Computed values

Calculations on a (0001)-oriented MgPd4Sn2 surface (space group R-3m, No. 166) (21.7 Å film) with DFT-LDA yield a work function of 4.67 eV. With SG4, we obtain for a (1 0 0)-oriented BPt2Rh surface (space group Pmmn, No. 59) (5.6 Å film) (remark: doubtful: the cells may differ in a second way, such as a distortion that only some of them made, so their differences needn't come from the stated change) a work function of 5.19 eV. Calculations on a neutral Se vacancy (next to 2 Cu) in a sheet of Cu2Sb2Se5 (36-atom cell) with r2SCAN+SOC yield a work function of 5.53 eV. With BEEF-vdW, we obtain for a (1 1 0)-oriented CaSc4Zn5 surface (space group P4/mmm, No. 123) (9.5 Å film) a work function of 3.78 eV. Calculations on neutral antisite tantalum on the zirconium sublattice (site 1 of 2) in a sheet of Se8SnTaZr2 (36-atom cell) with r2SCAN+SOC yield a work function of 5.44 eV. Calculations on the (010) surface of Ca3Pt4Si2 (space group C2/m) (4.2 Å film) with r2SCAN meta-GGA yield a work function of 3.38 eV. Calculations on a (1 1 0)-oriented AgCu2Mg3 surface (space group P4/mmm, No. 123) (4.4 Å film) with DFT-LDA yield a work function of 3.88 eV. Calculations on a free-standing 2D crystal of Si2Te (space group Cmcm, No. 63) (1 layer) with r2SCAN meta-GGA yield a work function of 4.13 eV.